DFT results

Calculations on Ru3AsP in P3m1, trigonal ((3+3) SL) with rev-vdW-DF2 yield a calculated band gap of 0.00 eV. Calculations on MnFeCo6Ga4 in Cmmm, orthorhombic ((2+2) SL) with PBEsol yield a net spin moment of 0.79 μB/atom.